Simulation summary

- pristine (010) facet of Pnma NiSi (smallest lattice constant b), C atom (bonded to 3 H and Al, and to Ni of the surface) of intact adsorbed AlMe2(OiPr), coverage 0.44 per nm²: r2SCAN ΔSCF on r2SCAN+rVV10 geometries (remark: its lab check passed, but had no case like this; the thin slab distorts; the surface is metastable, as it has a lower form; at best metastable, as a reacted form is lower) core-level C 1s binding energy (from the Fermi level, calibrated to one measured line) 283.61 eV
- O vacancy with 2 Al substituting for 2 neighboring Hf near the a-HfO2/a-SiO2 interface, 1.2 Å into the amorphous HfO2 from interface 1: TASK (remark: one site in one model; the glass itself may hold the carrier; a nearby site is lower; a lower state of another sort isn't counted; includes a wider rearrangement of the stack; the same calculation in HSE06 missed its lab check) transition level above valence band of amorphous HfO2 (0/-2) 5.20 eV
- third transition state in the aqueous cleavage of the Si-C bond of SiF3-CH2Si(OH)3 (a cluster model of SiC or SiCO) by HF2⁻, 3 further explicit waters, etchant at 1 mol/L, associative path; at this point: Si-C breaks and 3 H transfers: B3LYP-D4/C-PCM Si-C distance (bond to the leaving group) 2.259 Å, magnitude of the imaginary frequency 1314 cm-1
- interstitially incorporated In in amorphous HfO2, charge +2, Fermi level at mid-gap, mean over cells' lowest sites: r2SCAN meta-GGA (remark: not checked against measurements; a learned potential made the glass; charge or spin leaves the guest in some cells; the glass settled further in some cells) solution energy (against bulk In) 1.16 eV, solution energy (against a free In atom) -1.23 eV
- Zr adatom on Pd(111): transition-state theory on PBEsol (remark: the same calculation in r2SCAN+rVV10 missed its lab check on barriers) rate per path of hopping in the easiest direction (25 °C) 1.3e+10 s⁻¹, rate per path of hopping in the easiest direction (100 °C) 3.8e+10 s⁻¹, rate per path of hopping in the easiest direction (250 °C) 1.3e+11 s⁻¹
- amorphous In-Ga-Zn-O (In:Ga:Zn = 3:1:1), O atom (bonded to 3 In and 1 Ga; 3.99 Å from the defect) at an O vacancy holding one H (charge +1; as H on metal; the missing O was bonded to 2 In and 1 Ga; nearest metals Ga at 1.8 Å, In at 2.1 Å, In at 2.6 Å, In at 3.2 Å and In at 3.7 Å): LAK on r2SCAN geometries (remark: such values missed their lab check; a learned potential made the glass) quadrupole coupling C_Q of ¹⁷O -1.98 MHz
- reaction SiH2Cl2* → SiH2Cl* + Cl* on Si-terminated PtSi(011) (axes b < a < c) precovered with 4.4 PF3 per nm², 1.58 nm² cell: harmonic transition-state theory on RPBE//rev-vdW-DF2 (remark: the layer has a lower arrangement that the search missed; the surface itself rearranges; the layer rearranges into a higher form than its reference, and a lower one may exist; the search may have missed a lower arrangement of the layer) log10 of the forward rate constant in s⁻¹ (200 °C) -5.6, log10 of the forward rate constant in s⁻¹ (300 °C) -2.6, log10 of the forward rate constant in s⁻¹ (400 °C) -0.5, log10 of the reaction probability per collision from the gas (300 °C, if the layer doesn't block it) -19.5
- amorphous In-Ga-Zn oxide (In:Ga:Zn = 3:1:2), O atom (neighbours Ga at 1.86 Å (which has 4 O), Ga at 1.89 Å (4 O), Ga at 1.98 Å (3 O); 3.29 Å from the defect) at an O vacancy (charge 0; the missing O was bonded to 2 In, 1 Ga and 1 Zn; nearest metals In at 1.7 Å, Ga at 1.8 Å, In at 2.7 Å, Zn at 2.7 Å and Ga at 3.6 Å): r2SCAN ΔSCF (remark: not checked against measurements; a learned potential made the glass) core-level O 1s binding-energy shift (relative to its element's mean in the defect-free film) 0.72 eV